First-principles data

We ran ωB97M-V without VV10//ωB97X-D3(BJ) on gaseous CH2FCH=CH2 (name: 3-fluoropropene) and found that its permanent dipole moment (PDM) is 1.76 D and its average static electronic dipole polarizability is 6.02 Å3.
We ran PBE0-D3(BJ) on gaseous Ba(dmamp)2 (dmamp: 1-dimethylamino-2-methyl-2-propoxo) and found that its dipole moment of the molecule, μ is 4.67 D, its E_HOMO is -5.69 eV, its calculated ε_LUMO − ε_HOMO is 4.91 eV, its zero point energy is 1041.0 kJ mol⁻¹, its standard molar entropy at 298 K is 650 J/(mol K) and its strongest infrared absorption peak, harmonic wavenumber is 2972 cm-1.
We ran rev-vdW-DF2 on gaseous Pb(Me)4 (from the crystal with space group Pa-3, 8 formula units per primitive cell) and found that its magnitude of the molecular dipole is 0.00 D, its lowest harmonic frequency is 13 cm-1 and its d_avg(Pb–C) is 2.260 Å.
We ran PBE0-D3(BJ) on gaseous GaMe3(thf) (thf: tetrahydrofuran) and found that its dipole moment of the molecule, μ is 4.22 D, its E_HOMO is -6.74 eV, its calculated ε_LUMO − ε_HOMO is 6.36 eV, its zero point energy is 593.5 kJ mol⁻¹, its standard molar entropy at 298 K is 496 J/(mol K) and its strongest infrared absorption peak, harmonic wavenumber is 736 cm-1.
We ran ωB97M-V without VV10//ωB97X-D3(BJ) on gaseous Co(NMe2)2 (name: bis(dimethylamido)cobalt) and found that its permanent dipole moment (PDM) is 0.00 D.
We ran rev-vdW-DF2 on gaseous W(C5H5)(CF3)(CO)3 (CF3 has SMILES F[C-](F)F) (from the crystal with space group P1, 1 formula unit per primitive cell, hypothetical packing copied from the Mo analogue) and found that its magnitude of the molecular dipole is 6.20 D, its lowest harmonic frequency is 36 cm-1 and its d_avg(W–C) is 2.223 Å.
When gaseous WF5(SH) (name: pentafluoro(sulfanyl)tungsten) is calculated with ωB97M-V without VV10//ωB97X-D3(BJ), the permanent dipole moment (PDM) is 1.94 D.
We ran ωB97M-V without VV10//ωB97X-D3(BJ) on gaseous OF2 (name: oxygen difluoride) and found that its permanent dipole moment (PDM) is 0.30 D.
When an isolated pair of neutral Ta and Re atoms (lowest electronic state found, positive if the Re end is positive) is calculated with scalar-relativistic r2SCAN, the dipole moment at a separation of 1 Å is -0.26 D, the dipole moment at a separation of 1.1 Å is -0.35 D, the dipole moment at a separation of 1.2 Å is -0.38 D, the dipole moment at a separation of 1.3 Å is -0.47 D, the dipole moment at a separation of 1.4 Å is -0.61 D and the dipole moment at a separation of 1.5 Å is -0.76 D.
We ran scalar-relativistic r2SCAN on a free pair of neutral silicon and platinum atoms (positive sign corresponds to δ+ on Pt, lowest electronic state obtained) and found that its dipole moment at a separation of 1.2 Å is -2.11 D, its dipole moment at a separation of 1.3 Å is -1.33 D, its dipole moment at a separation of 1.4 Å is -0.88 D, its dipole moment at a separation of 1.5 Å is -0.62 D, its dipole moment at a separation of 1.6 Å is -0.49 D and its dipole moment at a separation of 1.8 Å is -0.51 D.
When gaseous SiCl2(C2H4) is calculated with PBE0-D3(BJ), the dipole moment of the molecule, μ is 1.41 D, the E_HOMO is -7.31 eV, the calculated ε_LUMO − ε_HOMO is 6.76 eV, the zero point energy is 150.1 kJ mol⁻¹, the standard molar entropy at 298 K is 332 J/(mol K) and the strongest infrared absorption peak, harmonic wavenumber is 582 cm-1.
When gaseous Si(OH)2(OEt) (name: ethoxodihydroxosilicon) is calculated with ωB97M-V without VV10//ωB97X-D3(BJ), the permanent dipole moment (PDM) is 1.04 D.
We ran scalar-relativistic r2SCAN on a free pair of neutral carbon and sulfur atoms (positive sign corresponds to δ+ on S, lowest electronic state obtained) and found that its dipole moment at a separation of 0.07 Å is 3.47 D, its dipole moment at a separation of 0.1 Å is 3.84 D, its dipole moment at a separation of 0.125 Å is 3.81 D, its dipole moment at a separation of 0.2 Å is -3.42 D, its dipole moment at a separation of 0.25 Å is -3.37 D and its dipole moment at a separation of 0.3 Å is -3.34 D.
We ran PBE0-D3(BJ) on gaseous NiCl2(NH3) and found that its dipole moment of the molecule, μ is 5.32 D, its E_HOMO is -7.82 eV, its calculated ε_LUMO − ε_HOMO is 4.50 eV, its zero point energy is 107.6 kJ mol⁻¹, its standard molar entropy at 298 K is 357 J/(mol K) and its strongest infrared absorption peak, harmonic wavenumber is 1218 cm-1.
We ran ωB97X-D3(BJ) on gaseous MoH(SiH(OSiH3)2)Cp2 and found that its electric dipole magnitude is 4.33 D.
When gaseous BH(OiPr) (name: hydrido(isopropoxo)boron) is calculated with ωB97M-V without VV10//ωB97X-D3(BJ), the permanent dipole moment (PDM) is 2.05 D.
When gaseous In2Br6, the dimer of InBr3 (from the crystal with space group C2/m, 2 formula units per primitive cell) is calculated with rev-vdW-DF2, the magnitude of the molecular dipole is 0.00 D and the lowest harmonic frequency is 3 cm-1.
When a free pair of neutral oxygen and tin atoms (positive sign corresponds to δ+ on Sn, lowest electronic state obtained) is calculated with scalar-relativistic r2SCAN, the dipole moment at a separation of 1.1 Å is -1.62 D, the dipole moment at a separation of 1.2 Å is -0.20 D, the dipole moment at a separation of 1.3 Å is 0.82 D, the dipole moment at a separation of 1.4 Å is 1.63 D, the dipole moment at a separation of 1.5 Å is 2.30 D and the dipole moment at a separation of 1.6 Å is 2.89 D.
When gaseous GeMe3Br (name: bromotrimethylgermane) is calculated with ωB97M-V without VV10//ωB97X-D3(BJ), the permanent dipole moment (PDM) is 2.93 D.
When a free pair of neutral oxygen and indium atoms (positive sign corresponds to δ+ on In, lowest electronic state obtained) is calculated with scalar-relativistic r2SCAN, the dipole moment at a separation of 0.2 Å is -0.86 D, the dipole moment at a separation of 0.25 Å is -1.71 D, the dipole moment at a separation of 0.3 Å is -1.95 D, the dipole moment at a separation of 0.35 Å is -2.26 D, the dipole moment at a separation of 0.4 Å is -2.74 D and the dipole moment at a separation of 0.45 Å is -2.08 D.
When a free pair of neutral selenium and antimony atoms (positive sign corresponds to δ+ on Sb, lowest electronic state obtained) is calculated with scalar-relativistic r2SCAN, the dipole moment at a separation of 1.3 Å is -0.90 D, the dipole moment at a separation of 1.4 Å is -0.81 D, the dipole moment at a separation of 1.5 Å is -0.66 D, the dipole moment at a separation of 1.6 Å is -0.45 D, the dipole moment at a separation of 1.8 Å is 0.10 D and the dipole moment at a separation of 2 Å is 0.72 D.
We ran PBE0-D3(BJ) on gaseous Fe(guan)3 (guan: N,N'-diisopropyl-2-dimethylamidoguanidinato) (remark: a ground state's spin is unsure) and found that its dipole moment of the molecule, μ is 0.00 D, its E_HOMO is -5.26 eV, its calculated ε_LUMO − ε_HOMO is 3.87 eV, its zero point energy is 2286.7 kJ mol⁻¹, its standard molar entropy at 298 K is 1090 J/(mol K) and its strongest infrared absorption peak, harmonic wavenumber is 1555 cm-1.
When a free pair of neutral copper and barium atoms (positive sign corresponds to δ+ on Ba, lowest electronic state obtained) is calculated with scalar-relativistic r2SCAN, the dipole moment at a separation of 0.7 Å is 3.33 D, the dipole moment at a separation of 0.8 Å is 2.49 D, the dipole moment at a separation of 0.9 Å is 2.99 D, the dipole moment at a separation of 1 Å is 4.15 D, the dipole moment at a separation of 1.1 Å is 5.15 D and the dipole moment at a separation of 1.2 Å is 5.83 D.
We ran ωB97M-V without VV10//ωB97X-D3(BJ) on gaseous InMe(OSiH3) (name: methyl(siloxo)indium) and found that its permanent dipole moment (PDM) is 3.12 D.
When a free pair of neutral zinc and gold atoms (positive sign corresponds to δ+ on Au, lowest electronic state obtained) is calculated with scalar-relativistic r2SCAN, the dipole moment at a separation of 0.8 Å is -0.24 D, the dipole moment at a separation of 0.9 Å is 0.30 D, the dipole moment at a separation of 1 Å is 0.63 D, the dipole moment at a separation of 1.1 Å is 0.58 D, the dipole moment at a separation of 1.2 Å is -0.03 D and the dipole moment at a separation of 1.3 Å is -0.10 D.
When a free pair of neutral chlorine and zinc atoms (positive sign corresponds to δ+ on Zn, lowest electronic state obtained) is calculated with scalar-relativistic r2SCAN, the dipole moment at a separation of 0.2 Å is 0.43 D, the dipole moment at a separation of 0.25 Å is 0.39 D, the dipole moment at a separation of 0.3 Å is -4.78 D, the dipole moment at a separation of 0.35 Å is -4.91 D, the dipole moment at a separation of 0.4 Å is -2.21 D and the dipole moment at a separation of 0.45 Å is -3.58 D.
We ran ωB97M-V without VV10//ωB97X-D3(BJ) on gaseous RhCp(CO)(SMe2) (name: carbonyl(cyclopentadienyl)(dimethyl sulfide)rhodium) and found that its permanent dipole moment (PDM) is 2.85 D.
We ran ωB97X-D3(BJ) on gaseous Hf(OSi(NH2)3)(CH3O)(MeCp)2 and found that its electric dipole magnitude is 1.40 D.
When gaseous Si(CF3)(OMe)3 is calculated with PBE0-D3(BJ), the dipole moment of the molecule, μ is 1.85 D, the E_HOMO is -8.45 eV, the calculated ε_LUMO − ε_HOMO is 8.31 eV, the zero point energy is 376.8 kJ mol⁻¹, the standard molar entropy at 298 K is 501 J/(mol K) and the strongest infrared absorption peak, harmonic wavenumber is 1164 cm-1.
We ran rev-vdW-DF2 on gaseous ZnC10H23NO, the monomer of Zn2(C8H18NO)2(Et)2 (C8H18NO has SMILES CC(CC(C)(C)[O-])N(C)C) (from the crystal with space group P-1, 1 formula unit per primitive cell) and found that its magnitude of the molecular dipole is 4.27 D and its lowest harmonic frequency is 21 cm-1.
We ran ωB97M-V without VV10//ωB97X-D3(BJ) on gaseous InMe2Et (name: ethyldimethylindium) and found that its permanent dipole moment (PDM) is 0.16 D.
When a free pair of neutral selenium and iodine atoms (positive sign corresponds to δ+ on I, lowest electronic state obtained) is calculated with scalar-relativistic r2SCAN, the dipole moment at a separation of 0.7 Å is -0.97 D, the dipole moment at a separation of 0.8 Å is -1.01 D, the dipole moment at a separation of 0.9 Å is -0.46 D, the dipole moment at a separation of 1 Å is -0.16 D, the dipole moment at a separation of 1.1 Å is -0.04 D and the dipole moment at a separation of 1.2 Å is 0.01 D.